Simulation summary

HSE06 on r²SCAN+rVV10 geometries gives the tetragonal P42/nmc phase of HfO2 with 12.5% Ce on cation sites, the dopants filling neighbouring cation planes one after another, planes normal to the polar phase's b axis (Hf28Ce4O64 cell at its equilibrium lattice parameters) (remark: the same calculation in r2SCAN+rVV10 missed its lab check) a relative energy (polar Pca2_1 phase = 0) of 50.9 meV per formula unit. rev-vdW-DF2 gives the decomposition of surface-bound CH3CHCH2 to surface-bound CH3CHCH and hydrogen adatom on Mo(321) (remark: not checked against measurements) a ΔE_rxn (species adsorbed separately) of -0.47 eV. LAK on r²SCAN geometries predicts that an O atom (bonded to 3 Ga; to 3 Ga and 1 Zn without the defect; 3.97 Å from the defect) at interstitial H (charge +1; as a hydroxyl; nearest metals Zn at 2.3 Å, Ga at 2.5 Å, In at 2.7 Å, Zn at 2.8 Å and Ga at 3.0 Å) in amorphous InGaZnO_x (In/Ga/Zn molar ratio 1/2/1) (remark: such values missed their lab check; a learned potential made the glass; includes a lasting rearrangement of the glass) has a ¹⁷O NMR quadrupolar coupling parameter C_Q of 5.85 MHz. transition-state theory on ωB97M-V//r²SCAN+rVV10 gives H2 adsorbed on amorphous Al2O3 with 7.2 OH per nm², carrying the product of O-H* + WF6 → O-WF5* + HF (1.11 nm² cell, gas at 10 Pa) (remark: not checked against measurements; one patch of a glass that a learned potential made; the precursor's own reaction is doubtful; the slab has a lower form) a common logarithm of the fraction of sites occupied by the intact molecule at equilibrium at 250 °C, disregarding reactions of -7.8.